CuH adsorbed on the Al/Cu-terminated (001) surface of η2-CuAl, indexed with b < c < a by rev-vdW-DF2 => net Bader charge of the adsorbate -1.00 e, work-function difference between the surface with and without the adsorbate, one adsorbate per 1.23 nm² 0.19 eV, highest harmonic wavenumber of the adsorbate 1382 cm-1
inward transport of atomic nitrogen at the TaSi₂ (101̄2) facet terminated by silicon, initial state: most stable surface site, final state: most stable subsurface site down to 2.15 Å, moving atom: the most weakly adsorbed of 5 N per cell (4.9 nm⁻²), others remain adsorbed by r2SCAN+rVV10 + harmonic transition-state theory on rescaled rev-vdW-DF2 geometries and vibrations (remark: not checked against measurements) => base-10 logarithm of the rate constant in s⁻¹ at 200 °C 1.8, base-10 logarithm of the rate constant in s⁻¹ at 300 °C 3.8, base-10 logarithm of the rate constant in s⁻¹ at 400 °C 5.2
a-In–Ga–Zn–O with cation ratio In:Ga:Zn = 5:1:6, Zn atom (bonded to 4 O at 1.95 to 1.98 Å), quenched, defect-free, sample ID 6 by r2SCAN with semicore states (remark: such values missed their lab check; a learned potential made the glass) => C_Q(⁶⁷Zn) -7.7 MHz
m-HfO₂, silicon on the hafnium site neighboring tin on the hafnium site, charge +1, spin 1/2, about C1 symmetry, nucleus: O with 4 Hf at 2.14 to 2.31 Å, 2.48 Å from the atom with the most spin by hybrid DFT (HSE06) => isotropic hyperfine parameter a for ¹⁷O -15.4 MHz, ¹⁷O dipolar hyperfine coupling T (A∥ = a_iso + 2T) -7.76 MHz, ¹⁷O quadrupolar coupling constant C_Q -0.81 MHz, nuclear quadrupole coupling asymmetry η 0.41, local spin population from Voronoi analysis 0.043 electrons, site-projected net spin of s character (PAW sphere) 0.002 electrons